First-principles data

Compound & Symmetry & Case & Functional & Remark & Result \\
\hline
Ti2Cr & I4/mmm, #139 & - & DFT-PBEsol & - & density of states within about 0.2 eV of the Fermi level 1.744 states/eV per atom; mean Fermi velocity 2.440 10⁵ m/s \\
CrB-type vanadium monoboride & - & uniaxial ε_[100] = -2.25%, ε_⊥ = 0 & DFT-PBEsol & - & density of states within about 0.2 eV of the Fermi level 0.302 states/eV per atom; mean Fermi velocity 4.207 10⁵ m/s; energy relative to the unstrained cell 7.925 meV/atom; uniaxial stress, positive in tension -12.53 GPa \\
TiCo7 & P-6m2, #187 & - & DFT-PBEsol & doubtful & density of states within about 0.2 eV of the Fermi level 1.095 states/eV per atom; spin polarisation near the Fermi level -53.59 %; largest spin moment on one atom 1.452 μB \\
Nb3MnFe2 & P4/mmm, #123 & - & DFT-r2SCAN & - & density of states within about 0.2 eV of the Fermi level 0.622 states/eV per atom; spin polarisation near the Fermi level 38.94 %; largest spin moment on one atom 1.809 μB \\